Simulation summary

Ti2Ru3Al in P4/mmm | r2SCAN | cell length a 3.047 Å | unit-cell edge length c 9.065 Å | D_calc 8.402 g/cm³ | nearest-neighbor distance averaged over all atoms 2.620 Å | shortest Al nearest-neighbour distance 2.626 Å | distance from aluminum to the furthest atom in its first coordination sphere 2.626 Å
Au2Sn in I4/mcm | SevenNet-0 (machine-learned potential) | heat of formation -0.12 eV atom⁻¹
Ba3N2 in R-3c | optB88-vdW | V/N 27.8 Å3/atom
In2Ge2Ga2TeSe5 in Amm2, No. 38 | LDA | mean density of states in a window of roughly ±0.4 eV centred on EF 0.293 states/eV per atom